Simulation summary

r2SCAN run on Ta₂WMo₂Si₃ (space group C2/c) finished: a = 10.99 Å, cell parameter along the b axis = 9.680 Å, lattice parameter c = 5.024 Å
r2SCAN run on CaCu2Zn9 (space group P6/mmm) finished: a = 8.256 Å, lattice parameter c = 3.129 Å
r2SCAN run on niobium(II) sulfide (space group P-3m1), In_Nb, 1 of 18 replaced finished: a = 3.334 Å, lattice parameter c = 6.662 Å, mean dopant-site bond length (CN = 6) = 2.652 Å, change in cell volume per atom = 2.743 %
HSE06 run on silver thioaluminate (space group P3m1), Na_Ag, Na doping level: 11.1% finished: a = 3.524 Å, lattice parameter c = 6.879 Å, mean dopant-site bond length (CN = 4) = 2.679 Å, change in cell volume per atom = 0.582 %
HSE06 run on MgScTaO5 (space group Amm2), S substituting for O (site 2 of 6), 1 in 30 finished: a = 10.22 Å, cell parameter along the b axis = 3.983 Å, lattice parameter c = 10.16 Å, mean dopant-site bond length (CN = 4) = 2.465 Å, change in cell volume per atom = 2.665 %
r2SCAN run on BaMgAl3 (space group I-4m2), In substituting for Mg, 1 in 9 finished: a = 4.628 Å, lattice parameter c = 11.75 Å, mean dopant-site bond length (CN = 4) = 2.801 Å, change in cell volume per atom = -0.168 %
r2SCAN run on Ba3V2O8 (space group R-3m), Te substituting for V, 25% Te finished: a = 5.869 Å, lattice parameter c = 21.23 Å, mean dopant-site bond length (CN = 4) = 1.902 Å, change in cell volume per atom = 3.408 %
r2SCAN run on chalcopyrite silver selenogallate, Te_Se, 1 of 16 replaced finished: a = 6.042 Å, lattice parameter c = 11.06 Å, mean dopant-site bond length (CN = 4) = 2.677 Å, change in cell volume per atom = 1.413 %